crystal; space group; system; functional; E_surf [J/m^2]
CuGe2Hf(001) slab; P4/nmm, No. 129; half a plane of Ge termination above Hf; r²SCAN; 1.5
Hf5MgN6(131) slab; C2/m, No. 12; Hf5MgN6 termination above Hf5MgN6; r²SCAN; 1.6
TaW3; Cmcm; (001) surface, ending in TaW3 over TaW3; r²SCAN; 3.4
C3Sc4(110) slab; I-43d, No. 220; half a plane of C termination above C and Sc; r²SCAN; 2.2